Calculated properties

[RPBE] Ta diffusion along the Σ3(111)[1-10] symmetric tilt GB in fcc Cu (remark: the same calculation in r2SCAN missed its lab check): substitutional Ta energy relative to the most stable Ta site there = 0.00 eV, relative stability of the Ta_Cu–V_Cu pair (energy above the most stable Ta state there) = 0.92 eV
[LAK on r2SCAN geometries] amorphous Ga-Zn-O with Ga:Zn = 5:1, Zn atom (bonded to 4 O at 1.89 to 2.01 Å) (the lower in coupling of 2 such), defect-free, quenched sample 5 (remark: such values missed their lab check; a learned potential made the glass): ⁶⁷Zn NMR quadrupolar coupling parameter C_Q = -24.8 MHz
[r2SCAN on HSE06 geometries] rutile GeO2 (No. 136), Au replacing Ge, charge 0, spin 1/2, about C2h symmetry, nucleus: Ge with 6 O at 1.82 to 1.93 Å, 2.94 Å from the atom with the most spin, mean of 2 alike (remark: the isotropic part lacks core polarization): a_iso(⁷³Ge) = 6.07 MHz, anisotropic ⁷³Ge hyperfine coupling constant b (A∥ = a + 2b) = -0.17 MHz
[HSE06 (partly with r2SCAN force constants) + T-matrix and Boltzmann transport] GaInZnO4 (No. 160), N replacing O, ordered model, (3 Ga + 1 Zn)-coordinated O site, neutral, 1 unpaired electron, 1e20 defects/cm³, 300 K, relaxation-time approximation (remark: the same calculation in r2SCAN missed its lab check; leaves out scattering by the defect's spin or reorientation; the real, disordered material conducts heat much less well): phonon mean free path at 50% cumulative thermal conductivity = 150 nm
[transition-state theory with Eckart tunneling on CCSD(T)//ωB97X-D3(BJ)] the gas-phase protolysis SiH2I2 + HBr → SiHBrI2 + H2 (remark: the same calculation in ωB97M-V missed its lab check on rates; its basis overbinds saddles with such heavy atoms, so the barrier is probably too low): log₁₀ of the second-order rate constant (cm³ molecule⁻¹ s⁻¹) in the infinite-pressure limit at 100 °C = -35.4, log₁₀ of the second-order rate constant (cm³ molecule⁻¹ s⁻¹) in the infinite-pressure limit at 200 °C = -30.7, log₁₀ of the second-order rate constant (cm³ molecule⁻¹ s⁻¹) in the infinite-pressure limit at 300 °C = -27.5, log₁₀ of the second-order rate constant (cm³ molecule⁻¹ s⁻¹) in the infinite-pressure limit at 400 °C = -25.3
[r2SCAN+rVV10] heterobilayer with PtS2 on top of polar CuGaP2Se6, √3×√3 on 1×1 cells, rotated by 30°, the polar layer strained to fit, the polar layer's dipole towards PtS2, which lies on its side with the Cu (remark: not checked against measurements; the polarity is only the starting one, as the polar layer doesn't keep both): valence band offset (VBO) of PtS2 measured upward from the polar layer's valence band edge = -1.140 eV, E_VBM(PtS2) − E_vac(below the polar layer) = -6.147 eV, E_CBM(PtS2) − E_CBM(polar layer) = -0.107 eV, conduction band minimum of PtS2 relative to the vacuum level below the polar layer = -4.229 eV
[r2SCAN] Mo (No. 229), cleavage along a (100) plane doped with Ga at Mo sites, 2.52 Ga per nm² or 1 per 4 primitive cells of the plane, neutral cell, cut between atomic planes 1.58 Å apart (remark: not checked against measurements; r2SCAN probably overstates the clean faces' magnetism): W_sep(with Ga) − W_sep(pure) per Ga atom for rigid cleavage = -2.07 eV, maximum traction under rigid separation = 39.5 GPa, peak traction change Δσ_max/σ_max,0 relative to the pure crystal = -7.9 %
[HSE06] monoclinic HfO2, defect pair of Lu replacing Hf and Ti replacing Hf, in its lowest form at each charge (remark: the supercell may bias an open shell's anisotropy; not checked against measurements): rate of change of the formation energy with equibiaxial tensile strain in (001), charge +1, Fermi level at the top of the valence band = -39 meV/%, formation energy change per unit tensile strain under [100] uniaxial stress, q = +1, E_F at the valence band maximum = -19 meV/%
[transition-state theory on PBEsol] single platinum adatom on a bare MgO(100) surface (remark: the same calculation in r2SCAN+rVV10 missed its lab check on barriers; the prefactor is assumed, and may be tenfold off): hopping rate per path in the easiest direction at 25 °C = 5.5e-05 s⁻¹, hopping rate per path in the easiest direction at 100 °C = 0.18 s⁻¹, hopping rate per path in the easiest direction at 250 °C = 2100 s⁻¹, hopping rate per path in the easiest direction at 400 °C = 390000 s⁻¹
[r2SCAN+rVV10 + transition-state theory with a kT/h prefactor] normal Al–O bond near the Al2O3/In0.5Ga0.5As interface on the As-terminated (001) face, 1.0 Å into the amorphous Al2O3 from interface 1, the upper As-terminated (001) face of In0.5Ga0.5As against Al2O3, total charge 0, reaction: Al-O + NH3 → Al-NH2 + H-O (remark: one path at one site in one model; the bonds that change differ from those named; an end point may not be fully relaxed; not checked against measurements): decadic logarithm of the forward rate constant in 1/s, corrected for zero-point energy, at 125 °C = -20.9, decadic logarithm of the forward rate constant in 1/s, corrected for zero-point energy, at 400 °C = -6.9
[r2SCAN+rVV10] Si0.5Ge0.5(100)-(2×1) at 1 ML H coverage (one H on each dimer atom), band of the symmetric C-H stretch of CH3 bonded to C (3 modes per cell) at the reacting site after the step Si-H* + Hf(NEtMe)4 → Si-Hf(NEtMe)3* + HNEtMe, 1.2 nm² cell (remark: one random arrangement of the alloy; the product may have lower forms): lower end of the band's harmonic frequency range = 3010 cm-1, harmonic wavenumber of the highest mode in the band = 3016 cm-1
[spin-polarized r2SCAN+rVV10 on geometries relaxed without spin] polar Pca2_1 Hf0.5Zr0.5O2(111) slab between the (0001) faces of two ruthenium electrodes shorted together, 6 cation planes thick, ordered alloy, hcp Ru strained to fit the film, abrupt single-domain model, polarization counted from cubic fluorite, with V in place of all the outermost cations and 1/2 O added for each outermost cation at its top interface, at the top electrode (remark: the same calculation in r2SCAN+rVV10 missed its lab check; sensitive to spin; includes any change in the interface's bonding): electron barrier with polarization pointing away from the electrode minus that with it pointing toward the electrode = -0.76 eV